interstitial H near the interface of SiO2 on relaxed Si0.25Ge0.75(001), in the Si₀.₂₅Ge₀.₇₅, 8.7 Å from interface 1, relaxed at charge +1 with bonds to 1 Ge + 1 Si and at charge -1 with bonds to 1 Si | HSE06 (remark: one site in one model; its depth differs with its charge; this method missed its lab check) | ε(+1/-1) − E_VBM, Si₀.₂₅Ge₀.₇₅ 0.42 eV | trap level (+1/-1) below E_C of Si₀.₂₅Ge₀.₇₅ 0.41 eV | E_t − E_v (+1/-1), a-SiO₂ 4.79 eV | energy from the +1/-1 transition level up to the amorphous SiO₂ CBM 2.68 eV